Computed values

cobalt monosilicide (P2_13), substrate-free layer, 0.62 nm thick, parallel to the (110) plane, 12 layers, Si on both surfaces, cut plane 0.58 Å above the next Co/Si layer, 3.7 Cl per nm² as an ordered adlayer on the top surface by r2SCAN (remark: not checked against measurements; magnetic here, unlike the bulk, perhaps spuriously) -> adsorption energy per Cl atom (against ½ Cl2, negative if bound, without zero-point energy) -2.03 eV
perovskite SrZrO3 with 1 Nb for Zr and 1 N for O in 8 formula units, lowest arrangement found, stress-free, space group P1, pseudocubic axes a ≤ b ≤ c by LDA (remark: the same calculation in r2SCAN+rVV10 missed its lab check; the cell is polar, so this may be a frozen ferroelectric's response) -> soft-mode frequency along a 118 cm-1, soft-mode frequency along b 200 cm-1, soft-mode frequency along c 213 cm-1, soft-mode share of the ionic permittivity along a 0.13, soft-mode share of the ionic permittivity along b 0.12, soft-mode share of the ionic permittivity along c 0.12
diamond-cubic germanium, complex formed by nitrogen on a lattice site and tin on a lattice site, at the measured lattice, charge +1, C3v symmetry, local vibrational mode: the 2nd highest of 2, 2-fold degenerate by PBEsol -> harmonic wavenumber (64-site cell, one k-point) 390 cm-1
C (Fd-3m), B on C's site next to Be on C's site, in its lowest form at each charge by HSE06 (remark: the pair may not be bound) -> transition level above the valence band top at a hydrostatic volume change of -1.5% (-1/-2) 3.473 eV, transition level above the valence band top at a hydrostatic volume change of +1.5% (-1/-2) 3.468 eV, transition level above the valence band top at -2% biaxial strain in the (001) plane in the most favourable orientation (-1/-2) 3.368 eV, transition level above the valence band top at +2% biaxial strain in the (001) plane in the most favourable orientation (-1/-2) 3.236 eV, transition level above the valence band top at -1% strain under uniaxial stress along [110] in the most favourable orientation (-1/-2) 3.455 eV, transition level above the valence band top at +1% strain under uniaxial stress along [110] in the most favourable orientation (-1/-2) 3.430 eV